When monoclinic GaAlO3 is calculated with r²SCAN, the hole effective mass in the heaviest direction is 6.71 m₀, the separation ΔE between the top valence band and the next lower band at the hole band edge is 0.68 eV, the smallest splitting between the lowest and next conduction bands near the conduction band minimum is 2.21 eV and the minimum VB1–VB2 splitting over states near the VBM is 0.32 eV. We ran r²SCAN+rVV10 on AgHgScI6 in P312 and found that its hole effective mass in the heaviest direction is 0.75 m₀, its separation ΔE between the top valence band and the next lower band at the hole band edge is 0.51 eV, its smallest splitting between the lowest and next conduction bands near the conduction band minimum is 1.29 eV, its minimum VB1–VB2 splitting over states near the VBM is 0.36 eV, its m*_max (electrons and holes, all directions) is 0.75 m₀ and its larger of the electron and hole density-of-states effective masses is 0.97 m₀. When orthorhombic InGaS3 in No. 36 is calculated with r²SCAN+rVV10, the hole effective mass in the heaviest direction is 2.56 m₀, the separation ΔE between the top valence band and the next lower band at the hole band edge is 0.51 eV, the smallest splitting between the lowest and next conduction bands near the conduction band minimum is 0.52 eV, the minimum VB1–VB2 splitting over states near the VBM is 0.02 eV and the avg. intralayer hole eff. mass is 1.56 m₀. We ran r²SCAN on trigonal Ba2MgH6 in No. 164 and found that its hole effective mass in the heaviest direction is 1.75 m₀, its m*_DOS,h is 3.95 m₀, its separation ΔE between the top valence band and the next lower band at the hole band edge is 0.45 eV, its minimum VB1–VB2 splitting over states near the VBM is 0.00 eV, its ratio of the larger to the smaller of the average electron and hole effective masses is 2.51 and its larger of the average electron and hole effective masses is 1.05 m₀. We ran r²SCAN on MgZnSi2O6 orthopyroxene and found that its hole effective mass in the heaviest direction is 19.64 m₀, its separation ΔE between the top valence band and the next lower band at the hole band edge is 0.03 eV, its smallest splitting between the lowest and next conduction bands near the conduction band minimum is 0.35 eV, its minimum VB1–VB2 splitting over states near the VBM is 0.00 eV, its energy separation between the CBM and the opposite-spin conduction band edge is 0.00 eV and its magnitude of the exchange splitting of the valence band edge is 0.00 eV. When tetragonal magnesium indium telluride (MgIn2Te4) in No. 82 is calculated with r²SCAN+rVV10, the hole effective mass in the heaviest direction is 0.78 m₀, the separation ΔE between the top valence band and the next lower band at the hole band edge is 0.00 eV, the smallest splitting between the lowest and next conduction bands near the conduction band minimum is 0.36 eV, the minimum VB1–VB2 splitting over states near the VBM is 0.00 eV, the energy separation between the CBM and the opposite-spin conduction band edge is 0.00 eV and the magnitude of the exchange splitting of the valence band edge is 0.00 eV. We ran r²SCAN on α-tin monoxide and found that its hole effective mass in the heaviest direction is 2.25 m₀, its separation ΔE between the top valence band and the next lower band at the hole band edge is 3.00 eV, its smallest splitting between the lowest and next conduction bands near the conduction band minimum is 0.00 eV, its minimum VB1–VB2 splitting over states near the VBM is 3.00 eV and its r2SCAN hole effective mass averaged in the layer plane is 2.25 m₀. We ran r²SCAN on orthorhombic CaY2H4O2 in No. 44 and found that its hole effective mass in the heaviest direction is 2.60 m₀, its m*_DOS,h is 0.86 m₀, its separation ΔE between the top valence band and the next lower band at the hole band edge is 1.29 eV and its minimum VB1–VB2 splitting over states near the VBM is 1.18 eV. When cubic Na2PtH6 in No. 225 is calculated with r²SCAN, the hole effective mass in the heaviest direction is 1.17 m₀, the separation ΔE between the top valence band and the next lower band at the hole band edge is 0.58 eV, the smallest splitting between the lowest and next conduction bands near the conduction band minimum is 3.68 eV, the minimum VB1–VB2 splitting over states near the VBM is 0.00 eV and the N_v*K* (holes) is 21.5. We ran r²SCAN on tetragonal BeGeN2 in No. 115 and found that its hole effective mass in the heaviest direction is 0.93 m₀, its separation ΔE between the top valence band and the next lower band at the hole band edge is 0.11 eV, its smallest splitting between the lowest and next conduction bands near the conduction band minimum is 0.13 eV and its minimum VB1–VB2 splitting over states near the VBM is 0.06 eV. When orthorhombic Ag3PSe4 in No. 31 is calculated with r²SCAN, the hole effective mass in the heaviest direction is 6.33 m₀, the separation ΔE between the top valence band and the next lower band at the hole band edge is 0.12 eV, the smallest splitting between the lowest and next conduction bands near the conduction band minimum is 0.70 eV, the minimum VB1–VB2 splitting over states near the VBM is 0.00 eV and the larger of the average electron and hole effective masses is 1.14 m₀. We ran r²SCAN on arsenopyrite-type RuSbTe in No. 14 and found that its hole effective mass in the heaviest direction is 1.57 m₀, its separation ΔE between the top valence band and the next lower band at the hole band edge is 0.47 eV, its smallest splitting between the lowest and next conduction bands near the conduction band minimum is 0.16 eV, its minimum VB1–VB2 splitting over states near the VBM is 0.26 eV and its complexity factor for electrons calculated with the r²SCAN functional is 1.8. We ran r²SCAN+rVV10 on rhombohedral InGe2Se2Br3 in No. 160 and found that its hole effective mass in the heaviest direction is 11.83 m₀, its separation ΔE between the top valence band and the next lower band at the hole band edge is 0.47 eV, its smallest splitting between the lowest and next conduction bands near the conduction band minimum is 1.30 eV, its minimum VB1–VB2 splitting over states near the VBM is 0.41 eV and its avg. intralayer hole eff. mass is 0.86 m₀. We ran r²SCAN on LuSc(BO3)2 in P21/c and found that its hole effective mass in the heaviest direction is 2.88 m₀, its separation ΔE between the top valence band and the next lower band at the hole band edge is 0.00 eV, its smallest splitting between the lowest and next conduction bands near the conduction band minimum is 0.00 eV, its minimum VB1–VB2 splitting over states near the VBM is 0.00 eV, its energy separation between the CBM and the opposite-spin conduction band edge is 0.00 eV and its magnitude of the exchange splitting of the valence band edge is 0.00 eV. We ran r²SCAN on rhombohedral K3Au3P2 in No. 166 and found that its hole effective mass in the heaviest direction is 0.95 m₀, its m*_DOS,h is 2.23 m₀, its separation ΔE between the top valence band and the next lower band at the hole band edge is 0.65 eV and its minimum VB1–VB2 splitting over states near the VBM is 0.24 eV. When trigonal Li2HfN2 in No. 164 is calculated with PBEsol, the hole effective mass in the heaviest direction is 3.16 m₀, the m*_DOS,h is 1.34 m₀, the separation ΔE between the top valence band and the next lower band at the hole band edge is 0.00 eV and the minimum VB1–VB2 splitting over states near the VBM is 0.00 eV. When orthorhombic Na2CrSe2 in No. 72 is calculated with r²SCAN+rVV10, the hole effective mass in the heaviest direction is 6.98 m₀, the separation ΔE between the top valence band and the next lower band at the hole band edge is 0.05 eV, the smallest splitting between the lowest and next conduction bands near the conduction band minimum is 0.03 eV and the minimum VB1–VB2 splitting over states near the VBM is 0.00 eV. When BaCa3Te4 in P63/mmc is calculated with r²SCAN+rVV10, the hole effective mass in the heaviest direction is 0.94 m₀, the separation ΔE between the top valence band and the next lower band at the hole band edge is 0.21 eV, the smallest splitting between the lowest and next conduction bands near the conduction band minimum is 0.00 eV and the minimum VB1–VB2 splitting over states near the VBM is 0.11 eV. When monoclinic AgCrGeS4 in No. 10 is calculated with r²SCAN, the hole effective mass in the heaviest direction is 1.47 m₀, the separation ΔE between the top valence band and the next lower band at the hole band edge is 0.58 eV, the smallest splitting between the lowest and next conduction bands near the conduction band minimum is 0.80 eV and the minimum VB1–VB2 splitting over states near the VBM is 0.48 eV. We ran r²SCAN on tetragonal lithium zinc germanate (Li2ZnGeO4) in No. 119 (remark: or more) and found that its hole effective mass in the heaviest direction is 50 m₀. We ran r²SCAN on AlPS4 in I222 and found that its hole effective mass in the heaviest direction is 3.63 m₀, its separation ΔE between the top valence band and the next lower band at the hole band edge is 0.92 eV, its smallest splitting between the lowest and next conduction bands near the conduction band minimum is 1.30 eV, its minimum VB1–VB2 splitting over states near the VBM is 0.78 eV and its limited DOS mass of electrons calculated with r2SCAN is 1.08 m₀. When TlAu3S2 in P-3m1 is calculated with r²SCAN+rVV10, the hole effective mass in the heaviest direction is 0.88 m₀, the separation ΔE between the top valence band and the next lower band at the hole band edge is 0.00 eV, the smallest splitting between the lowest and next conduction bands near the conduction band minimum is 1.85 eV and the minimum VB1–VB2 splitting over states near the VBM is 0.00 eV. When CaTeO3 in Pnma is calculated with r²SCAN, the hole effective mass in the heaviest direction is 9.51 m₀, the separation ΔE between the top valence band and the next lower band at the hole band edge is 0.17 eV, the smallest splitting between the lowest and next conduction bands near the conduction band minimum is 0.00 eV, the minimum VB1–VB2 splitting over states near the VBM is 0.00 eV, the energy separation between the CBM and the opposite-spin conduction band edge is 0.00 eV and the magnitude of the exchange splitting of the valence band edge is 0.00 eV. We ran r²SCAN on Ca2Ga2O5 in Ima2 (remark: or more) and found that its hole effective mass in the heaviest direction is 50 m₀.